Computed values

Formula	Symmetry	System	Theory	Remark	Result
gas-phase reaction [LaH3]2 → 2 LaH3	-	-	PBE0-D3(BJ)	not checked against measurements	reaction enthalpy for dissociation at 298 K 305.6 kJ/mol; ΔS_rxn at 298 K and 1 bar 185 J/(mol K)
SiMeCl3 adsorbed on bare CoSi2(111), ending in a Si-Co-Si trilayer	-	coverage 0.91 per nm², intact	r2SCAN+rVV10	not checked against measurements; at best metastable, as a reacted form is lower in r2SCAN+rVV10	electronic adsorption energy ΔE_ads, exothermic negative -0.42 eV
the reaction cyclo[CH(SiH2)CHCHCHCH]* → cyclo[CH(SiH)CHCHCHCH]* + H* on Ru/Si-terminated CsCl-type RuSi(110)	-	-	harmonic transition-state theory on RPBE//rev-vdW-DF2	-	200 °C forward rate constant, log10(k/s⁻¹) 8.5; 300 °C forward rate constant, log10(k/s⁻¹) 9.4; 400 °C forward rate constant, log10(k/s⁻¹) 10.0; lg(k_rev/s⁻¹) at 300 °C, site-normalised, unit coverages 10.3
bare Mo(110) surface	-	inhibitor layer of acetylacetone (enol) (bound by Hacac → C5H7O2* + ½ H2), 1.54 nm² surface unit cell, packing density 0.7 molecules/nm²	r2SCAN+rVV10	this form may be reached only by further steps	covered area fraction (van der Waals spheres) 0.23; maximum pinhole diameter 8.2 angstrom; average elevation of the molecules' outermost atoms above the surface 4.1 angstrom
gas-phase dissociative ionization e⁻ + WO(OMe) → WO⁺ + OCH3 + 2 e⁻	-	-	B2GP-PLYP-D3(BJ)//ωB97X-D3(BJ)	not checked against measurements	thermochemical threshold E_th(0 K) 12.32 eV
aqueous hydrolysis of the Si-N bond of Si(NHSiH3)3-NH2 (Si3N4 cluster model) assisted by F⁻	-	3 additional explicit H₂O, etchant at 1 mol L⁻¹, associative reaction path	LC-ωPBE-D3(BJ)/SMD//B3LYP-D4	this method missed its lab check; in ωB97M-V/SMD it lies below a neighboring minimum, so is no barrier from that side	ΔG of TS2 vs. separated reactants (Si–N cleavage, 25 °C) 16.9 kJ/mol
Si3Ge (P-4m2) with As on 2.08% of the Ge sites (2.5×10²⁰ cm⁻³)	-	ordered alloy, periodic array of neutral dopants, at the undoped r2SCAN lattice, no spin-orbit coupling	r2SCAN	the same calculation in HSE06 missed its lab check	cc component of the optical mass tensor for undoped host bands rigidly filled to the same electron density 0.328 m₀; optical mass tensor component normal to c for undoped host bands rigidly filled to the same electron density 0.521 m₀
Au	Fm-3m	Pd migration by the vacancy mechanism, path: the lowest for long-range travel, on Au's site, paired with a vacancy of Au	r2SCAN	-	E_m 0.96 eV